We ran r2SCAN on Ba2GeS3F2 (space group Pnma) (at 300 K) and found that its lattice thermal conductivity within one 100 nm grain (a) is 2.5 W/(m K), its lattice thermal conductivity within one 100 nm grain (b) is 1.4 W/(m K) and its lattice thermal conductivity within one 100 nm grain (c) is 1.5 W/(m K).
When Cu2O3 (space group #43) (T = 300 K) is calculated with r2SCAN, the lattice thermal conductivity within one 100 nm grain (a) is 20 W/(m K), the lattice thermal conductivity within one 100 nm grain (b) is 13 W/(m K) and the lattice thermal conductivity within one 100 nm grain (c) is 8.5 W/(m K).
When CrSb2S6 (space group C2/m) (at 600 K) is calculated with r2SCAN+rVV10 (remark: metallic, and in good metals electrons carry most of the heat; the lattice part leaves out scattering by electrons, so may be too high), the lattice thermal conductivity within one 100 nm grain (a) is 1.6 W/(m K), the lattice thermal conductivity within one 100 nm grain (b) is 3.9 W/(m K) and the lattice thermal conductivity within one 100 nm grain (c) is 1.3 W/(m K).
When Sr3SbBO3 (space group P63/mmc) (at 600 K) is calculated with r2SCAN, the lattice thermal conductivity within one 100 nm grain (a) is 1.3 W/(m K), the lattice thermal conductivity within one 100 nm grain (b) is 1.3 W/(m K) and the lattice thermal conductivity within one 100 nm grain (c) is 1.2 W/(m K).
We ran r2SCAN on TbCl2F (space group #15) (T = 600 K) and found that its lattice thermal conductivity within one 100 nm grain (a) is 1.2 W/(m K), its lattice thermal conductivity within one 100 nm grain (b) is 0.93 W/(m K) and its lattice thermal conductivity within one 100 nm grain (c) is 1.4 W/(m K).
We ran r2SCAN+U on MnNiDy2O6 (space group #14) (T = 600 K) and found that its lattice thermal conductivity within one 100 nm grain (a) is 2.6 W/(m K), its lattice thermal conductivity within one 100 nm grain (b) is 2.7 W/(m K) and its lattice thermal conductivity within one 100 nm grain (c) is 2.7 W/(m K).
We ran r2SCAN+rVV10 on MnSrBaS3 (space group #62) (T = 600 K) and found that its lattice thermal conductivity within one 100 nm grain (a) is 1.0 W/(m K), its lattice thermal conductivity within one 100 nm grain (b) is 1.3 W/(m K) and its lattice thermal conductivity within one 100 nm grain (c) is 0.84 W/(m K).
We ran r2SCAN+rVV10 on In2CaAs2 (space group #166) (T = 300 K) and found that its lattice thermal conductivity within one 100 nm grain (a) is 3.7 W/(m K), its lattice thermal conductivity within one 100 nm grain (b) is 3.7 W/(m K) and its lattice thermal conductivity within one 100 nm grain (c) is 3.1 W/(m K).
When SnSeS (space group #186) (T = 300 K) is calculated with r2SCAN+rVV10, the lattice thermal conductivity within one 100 nm grain (a) is 7.0 W/(m K), the lattice thermal conductivity within one 100 nm grain (b) is 7.0 W/(m K) and the lattice thermal conductivity within one 100 nm grain (c) is 0.73 W/(m K).
When MnP2O7 (space group #2) (T = 300 K) is calculated with r2SCAN+U, the lattice thermal conductivity within one 100 nm grain (a) is 7.8 W/(m K), the lattice thermal conductivity within one 100 nm grain (b) is 5.5 W/(m K) and the lattice thermal conductivity within one 100 nm grain (c) is 4.3 W/(m K).
When FeS (space group #67) (T = 300 K) is calculated with r2SCAN+rVV10, the lattice thermal conductivity within one 100 nm grain (a) is 12 W/(m K), the lattice thermal conductivity within one 100 nm grain (b) is 12 W/(m K) and the lattice thermal conductivity within one 100 nm grain (c) is 1.3 W/(m K).
When SiTe2 (space group #122) (T = 300 K) is calculated with r2SCAN+rVV10, the lattice thermal conductivity within one 100 nm grain (a) is 2.2 W/(m K), the lattice thermal conductivity within one 100 nm grain (b) is 2.2 W/(m K) and the lattice thermal conductivity within one 100 nm grain (c) is 2.5 W/(m K).
We ran r2SCAN on TiZnGd2O6 (space group #14) (T = 300 K) and found that its lattice thermal conductivity within one 100 nm grain (a) is 2.6 W/(m K), its lattice thermal conductivity within one 100 nm grain (b) is 2.4 W/(m K) and its lattice thermal conductivity within one 100 nm grain (c) is 2.6 W/(m K).
We ran r2SCAN+rVV10 on chalcopyrite CdSiSb2 (T = 300 K) and found that its lattice thermal conductivity within one 100 nm grain (a) is 3.0 W/(m K), its lattice thermal conductivity within one 100 nm grain (b) is 3.0 W/(m K) and its lattice thermal conductivity within one 100 nm grain (c) is 2.1 W/(m K).
When SrCaFe2As2F2 (space group P4mm) (at 300 K) is calculated with r2SCAN, the lattice thermal conductivity within one 100 nm grain (a) is 4.8 W/(m K), the lattice thermal conductivity within one 100 nm grain (b) is 4.8 W/(m K) and the lattice thermal conductivity within one 100 nm grain (c) is 2.2 W/(m K).
We ran r2SCAN on juangodoyite Na2CuC2O6 (T = 300 K) and found that its lattice thermal conductivity within one 100 nm grain (a) is 1.0 W/(m K), its lattice thermal conductivity within one 100 nm grain (b) is 1.7 W/(m K) and its lattice thermal conductivity within one 100 nm grain (c) is 1.4 W/(m K).
When Sc2Rb3Cl9 (space group #167) (T = 300 K) is calculated with r2SCAN+rVV10, the lattice thermal conductivity within one 100 nm grain (a) is 0.42 W/(m K), the lattice thermal conductivity within one 100 nm grain (b) is 0.42 W/(m K) and the lattice thermal conductivity within one 100 nm grain (c) is 0.59 W/(m K).
We ran r2SCAN+rVV10 on Zr3CrS8 (space group #166) (T = 600 K) (remark: metallic, and in good metals electrons carry most of the heat; the lattice part leaves out scattering by electrons, so may be too high) and found that its lattice thermal conductivity within one 100 nm grain (a) is 2.3 W/(m K), its lattice thermal conductivity within one 100 nm grain (b) is 2.3 W/(m K) and its lattice thermal conductivity within one 100 nm grain (c) is 0.77 W/(m K).
When Y2BaSi3O10 (space group #11) (T = 300 K) is calculated with r2SCAN, the lattice thermal conductivity within one 100 nm grain (a) is 2.2 W/(m K), the lattice thermal conductivity within one 100 nm grain (b) is 2.1 W/(m K) and the lattice thermal conductivity within one 100 nm grain (c) is 2.7 W/(m K).
We ran r2SCAN on arsenopyrite-type RuSbTe (space group #14) (T = 300 K) and found that its lattice thermal conductivity within one 100 nm grain (a) is 8.9 W/(m K), its lattice thermal conductivity within one 100 nm grain (b) is 9.5 W/(m K) and its lattice thermal conductivity within one 100 nm grain (c) is 9.1 W/(m K).
We ran r2SCAN+U on ZnNi2F6 (space group P42/mnm) (at 600 K) and found that its lattice thermal conductivity within one 100 nm grain (a) is 3.9 W/(m K), its lattice thermal conductivity within one 100 nm grain (b) is 3.9 W/(m K) and its lattice thermal conductivity within one 100 nm grain (c) is 5.3 W/(m K).
We ran r2SCAN on CdNaPO4 (space group #62) (T = 600 K) and found that its lattice thermal conductivity within one 100 nm grain (a) is 1.2 W/(m K), its lattice thermal conductivity within one 100 nm grain (b) is 1.7 W/(m K) and its lattice thermal conductivity within one 100 nm grain (c) is 1.4 W/(m K).
When CrCoO4 (space group #63) (T = 600 K) is calculated with r2SCAN+U, the lattice thermal conductivity within one 100 nm grain (a) is 4.2 W/(m K), the lattice thermal conductivity within one 100 nm grain (b) is 2.8 W/(m K) and the lattice thermal conductivity within one 100 nm grain (c) is 3.0 W/(m K).
We ran r2SCAN+U on CoNiY2O6 (space group #14) (T = 300 K) and found that its lattice thermal conductivity within one 100 nm grain (a) is 4.8 W/(m K), its lattice thermal conductivity within one 100 nm grain (b) is 4.8 W/(m K) and its lattice thermal conductivity within one 100 nm grain (c) is 5.4 W/(m K).